compound & space group & system & method & remark & result \\
\hline
HgCdTe₂ & P3m1 & - & DFT (r2SCAN) & - & κL along the highest-κ direction at 300 K (r2SCAN, BTE) 1.14 W/m·K \\
Cs₂TlCdGaSe₄ & P2₁2₁2₁ & temperature: 300 & DFT (r2SCAN) & - & κL along the highest-κ direction at 300 K (r2SCAN, BTE) 0.34 W/m·K; lattice contribution to the thermal conductivity at 300 K (directional average, single isotope per element, r2SCAN + BTE) 0.24 W/m·K; r2SCAN BTE 4ph share of heat-carrying phonon scattering at T = 300 K 15.0 %; r2SCAN BTE mean free path Λ50 at 50% thermal conductivity accumulation at 300 K 5.1 nm; lattice thermal conductivity along the a axis at 300 K from the Boltzmann transport equation with r2SCAN 0.19 W/m·K; b-axis κl at T = 300 K obtained by solving the BTE with the r²SCAN functional 0.34 W/m·K \\
Li₂LuYFe₂H₁₂ & I4̄2d & temperature: 300 & DFT (r2SCAN) & - & κL along the highest-κ direction at 300 K (r2SCAN, BTE) 3.33 W/m·K; lattice contribution to the thermal conductivity at 300 K (directional average, single isotope per element, r2SCAN + BTE) 3.33 W/m·K; r2SCAN BTE 4ph share of heat-carrying phonon scattering at T = 300 K 11.0 %; r2SCAN BTE mean free path Λ50 at 50% thermal conductivity accumulation at 300 K 37.0 nm; lattice thermal conductivity along the a axis at 300 K from the Boltzmann transport equation with r2SCAN 3.31 W/m·K; b-axis κl at T = 300 K obtained by solving the BTE with the r²SCAN functional 3.31 W/m·K \\
potassium pentavanadate & P1̄ & temperature: 300 & r²SCAN+rVV10 & - & κL along the highest-κ direction at 300 K (r2SCAN, BTE) 0.73 W/m·K; lattice contribution to the thermal conductivity at 300 K (directional average, single isotope per element, r2SCAN + BTE) 0.61 W/m·K; r2SCAN BTE 4ph share of heat-carrying phonon scattering at T = 300 K 9.7 %; r2SCAN BTE mean free path Λ50 at 50% thermal conductivity accumulation at 300 K 12.7 nm; lattice thermal conductivity along the a axis at 300 K from the Boltzmann transport equation with r2SCAN 0.54 W/m·K; b-axis κl at T = 300 K obtained by solving the BTE with the r²SCAN functional 0.59 W/m·K \\
KPbLaSn₂Te₅ & R3m & temperature: 300 & r²SCAN+rVV10 & - & κL along the highest-κ direction at 300 K (r2SCAN, BTE) 1.22 W/m·K; lattice contribution to the thermal conductivity at 300 K (directional average, single isotope per element, r2SCAN + BTE) 1.04 W/m·K; r2SCAN BTE 4ph share of heat-carrying phonon scattering at T = 300 K 12.1 %; r2SCAN BTE mean free path Λ50 at 50% thermal conductivity accumulation at 300 K 12.5 nm; lattice thermal conductivity along the a axis at 300 K from the Boltzmann transport equation with r2SCAN 1.22 W/m·K; b-axis κl at T = 300 K obtained by solving the BTE with the r²SCAN functional 1.22 W/m·K \\
Cu2GaAlTe4 & I-4 & - & r²SCAN+rVV10 & - & κL along the highest-κ direction at 300 K (r2SCAN, BTE) 12.19 W/m·K \\
Hf₂(CN₂)N₂ & P3̄m1 & temperature: 300 & DFT (r2SCAN) & - & κL along the highest-κ direction at 300 K (r2SCAN, BTE) 3.45 W/m·K; lattice contribution to the thermal conductivity at 300 K (directional average, single isotope per element, r2SCAN + BTE) 3.31 W/m·K; r2SCAN BTE 4ph share of heat-carrying phonon scattering at T = 300 K 21.5 %; r2SCAN BTE mean free path Λ50 at 50% thermal conductivity accumulation at 300 K 6.9 nm; lattice thermal conductivity along the a axis at 300 K from the Boltzmann transport equation with r2SCAN 3.45 W/m·K; b-axis κl at T = 300 K obtained by solving the BTE with the r²SCAN functional 3.45 W/m·K \\
Na₂LiTaNb₂O₆ & R3m & temperature: 300 & DFT (r2SCAN) & - & κL along the highest-κ direction at 300 K (r2SCAN, BTE) 27.85 W/m·K; lattice contribution to the thermal conductivity at 300 K (directional average, single isotope per element, r2SCAN + BTE) 19.37 W/m·K; r2SCAN BTE 4ph share of heat-carrying phonon scattering at T = 300 K 16.5 %; r2SCAN BTE mean free path Λ50 at 50% thermal conductivity accumulation at 300 K 37.6 nm; lattice thermal conductivity along the a axis at 300 K from the Boltzmann transport equation with r2SCAN 27.85 W/m·K; b-axis κl at T = 300 K obtained by solving the BTE with the r²SCAN functional 27.85 W/m·K \\
TlCu3In6GeTe13 & R3 & temperature: 300 & r²SCAN+rVV10 & - & κL along the highest-κ direction at 300 K (r2SCAN, BTE) 0.26 W/m·K; lattice contribution to the thermal conductivity at 300 K (directional average, single isotope per element, r2SCAN + BTE) 0.25 W/m·K; r2SCAN BTE 4ph share of heat-carrying phonon scattering at T = 300 K 27.0 %; r2SCAN BTE mean free path Λ50 at 50% thermal conductivity accumulation at 300 K 2.3 nm; lattice thermal conductivity along the a axis at 300 K from the Boltzmann transport equation with r2SCAN 0.24 W/m·K; b-axis κl at T = 300 K obtained by solving the BTE with the r²SCAN functional 0.24 W/m·K \\
Se₈S & P2/c & temperature: 300 & r²SCAN+rVV10 & - & κL along the highest-κ direction at 300 K (r2SCAN, BTE) 1.95 W/m·K; lattice contribution to the thermal conductivity at 300 K (directional average, single isotope per element, r2SCAN + BTE) 0.96 W/m·K; r2SCAN BTE 4ph share of heat-carrying phonon scattering at T = 300 K 21.1 %; r2SCAN BTE mean free path Λ50 at 50% thermal conductivity accumulation at 300 K 4.7 nm; lattice thermal conductivity along the a axis at 300 K from the Boltzmann transport equation with r2SCAN 1.95 W/m·K; b-axis κl at T = 300 K obtained by solving the BTE with the r²SCAN functional 0.51 W/m·K \\
Zn₂SnSiAs₄ & I4̄ & - & DFT (r2SCAN) & - & κL along the highest-κ direction at 300 K (r2SCAN, BTE) 15.11 W/m·K \\
In2C3Te3 & P3m1 & temperature: 300 & r²SCAN+rVV10 & without scattering by electrons & κL along the highest-κ direction at 300 K (r2SCAN, BTE) 99.39 W/m·K; lattice contribution to the thermal conductivity at 300 K (directional average, single isotope per element, r2SCAN + BTE) 72.68 W/m·K; lattice thermal conductivity along the a axis at 300 K from the Boltzmann transport equation with r2SCAN 99.39 W/m·K; b-axis κl at T = 300 K obtained by solving the BTE with the r²SCAN functional 99.39 W/m·K; lattice thermal conductivity along the c axis at 300 K (BTE, r2SCAN) 0.60 W/m·K \\
GaAl₃Sb₄ & P4̄3m & temperature: 300 & r²SCAN+rVV10 & - & κL along the highest-κ direction at 300 K (r2SCAN, BTE) 41.28 W/m·K; lattice contribution to the thermal conductivity at 300 K (directional average, single isotope per element, r2SCAN + BTE) 42.19 W/m·K; r2SCAN BTE 4ph share of heat-carrying phonon scattering at T = 300 K 16.7 %; r2SCAN BTE mean free path Λ50 at 50% thermal conductivity accumulation at 300 K 746.5 nm; lattice thermal conductivity along the a axis at 300 K from the Boltzmann transport equation with r2SCAN 41.28 W/m·K; b-axis κl at T = 300 K obtained by solving the BTE with the r²SCAN functional 41.28 W/m·K \\
PdPtSe₂ & P4₂/m & temperature: 300, grain: 50 & DFT (r2SCAN) & without scattering by electrons & κL along the highest-κ direction at 300 K (r2SCAN, BTE) 11.77 W/m·K; lattice contribution to the thermal conductivity at 300 K (directional average, single isotope per element, r2SCAN + BTE) 11.57 W/m·K; lattice thermal conductivity along the a axis at 300 K from the Boltzmann transport equation with r2SCAN 11.77 W/m·K; b-axis κl at T = 300 K obtained by solving the BTE with the r²SCAN functional 11.77 W/m·K; lattice thermal conductivity along the c axis at 300 K (BTE, r2SCAN) 10.59 W/m·K \\
Li₆C₃Cl₂ & Pbca & - & DFT (r2SCAN) & - & κL along the highest-κ direction at 300 K (r2SCAN, BTE) 1.86 W/m·K \\
B2AsP & I-42d & temperature: 300 & DFT (r2SCAN) & - & κL along the highest-κ direction at 300 K (r2SCAN, BTE) 261.54 W/m·K; lattice contribution to the thermal conductivity at 300 K (directional average, single isotope per element, r2SCAN + BTE) 269.69 W/m·K; r2SCAN BTE 4ph share of heat-carrying phonon scattering at T = 300 K 3.2 %; r2SCAN BTE mean free path Λ50 at 50% thermal conductivity accumulation at 300 K 725.8 nm; lattice thermal conductivity along the a axis at 300 K from the Boltzmann transport equation with r2SCAN 257.09 W/m·K; b-axis κl at T = 300 K obtained by solving the BTE with the r²SCAN functional 257.09 W/m·K \\
Pt₂TiO₆ & P4₂/mnm & - & DFT (r2SCAN) & - & κL along the highest-κ direction at 300 K (r2SCAN, BTE) 32.72 W/m·K \\
RbBaSb & Pnma & - & DFT (r2SCAN) & - & κL along the highest-κ direction at 300 K (r2SCAN, BTE) 0.59 W/m·K \\
PtSbAs & P2₁3 & temperature: 300 & DFT (r2SCAN) & - & κL along the highest-κ direction at 300 K (r2SCAN, BTE) 17.99 W/m·K; lattice contribution to the thermal conductivity at 300 K (directional average, single isotope per element, r2SCAN + BTE) 18.13 W/m·K; r2SCAN BTE 4ph share of heat-carrying phonon scattering at T = 300 K 2.7 %; r2SCAN BTE mean free path Λ50 at 50% thermal conductivity accumulation at 300 K 140.7 nm; lattice thermal conductivity along the a axis at 300 K from the Boltzmann transport equation with r2SCAN 17.99 W/m·K; b-axis κl at T = 300 K obtained by solving the BTE with the r²SCAN functional 17.99 W/m·K \\
Sr4BiAsO & I4mm & - & r²SCAN+rVV10 & - & κL along the highest-κ direction at 300 K (r2SCAN, BTE) 2.08 W/m·K \\
KBaBiUO₇ & Imma & temperature: 300 & DFT (r2SCAN) & - & κL along the highest-κ direction at 300 K (r2SCAN, BTE) 2.11 W/m·K; lattice contribution to the thermal conductivity at 300 K (directional average, single isotope per element, r2SCAN + BTE) 1.88 W/m·K; r2SCAN BTE 4ph share of heat-carrying phonon scattering at T = 300 K 16.6 %; r2SCAN BTE mean free path Λ50 at 50% thermal conductivity accumulation at 300 K 19.2 nm; lattice thermal conductivity along the a axis at 300 K from the Boltzmann transport equation with r2SCAN 1.91 W/m·K; b-axis κl at T = 300 K obtained by solving the BTE with the r²SCAN functional 2.11 W/m·K \\
Mg₂Ni₂Al₂O₉ & P3̄c1 & temperature: 300 & DFT (r2SCAN) & - & κL along the highest-κ direction at 300 K (r2SCAN, BTE) 19.41 W/m·K; lattice contribution to the thermal conductivity at 300 K (directional average, single isotope per element, r2SCAN + BTE) 17.53 W/m·K; r2SCAN BTE 4ph share of heat-carrying phonon scattering at T = 300 K 2.3 %; r2SCAN BTE mean free path Λ50 at 50% thermal conductivity accumulation at 300 K 58.5 nm; lattice thermal conductivity along the a axis at 300 K from the Boltzmann transport equation with r2SCAN 15.89 W/m·K; b-axis κl at T = 300 K obtained by solving the BTE with the r²SCAN functional 15.89 W/m·K \\
Mg₂HgZnSb₄ & P2₁ & temperature: 300 & DFT (r2SCAN) & - & κL along the highest-κ direction at 300 K (r2SCAN, BTE) 0.69 W/m·K; lattice contribution to the thermal conductivity at 300 K (directional average, single isotope per element, r2SCAN + BTE) 0.64 W/m·K; r2SCAN BTE 4ph share of heat-carrying phonon scattering at T = 300 K 16.2 %; r2SCAN BTE mean free path Λ50 at 50% thermal conductivity accumulation at 300 K 54.4 nm; lattice thermal conductivity along the a axis at 300 K from the Boltzmann transport equation with r2SCAN 0.66 W/m·K; b-axis κl at T = 300 K obtained by solving the BTE with the r²SCAN functional 0.63 W/m·K \\
RbAuO2 & Pmmm & temperature: 300 & DFT (r2SCAN) & - & κL along the highest-κ direction at 300 K (r2SCAN, BTE) 28.22 W/m·K; lattice contribution to the thermal conductivity at 300 K (directional average, single isotope per element, r2SCAN + BTE) 10.99 W/m·K; r2SCAN BTE 4ph share of heat-carrying phonon scattering at T = 300 K 17.6 %; r2SCAN BTE mean free path Λ50 at 50% thermal conductivity accumulation at 300 K 17.2 nm; lattice thermal conductivity along the a axis at 300 K from the Boltzmann transport equation with r2SCAN 1.87 W/m·K; b-axis κl at T = 300 K obtained by solving the BTE with the r²SCAN functional 2.77 W/m·K \\